Calculated properties

Within HSE, NaBiHf2O6 in Imm2 is found to have a volume per atom of 13.2 Å3/atom.